{"compound": "C8H24Cl4N2Pd", "space_group": "P42/mnm", "method": "r2SCAN+rVV10", "mean atomic volume [Å^3/atom]": 10.5}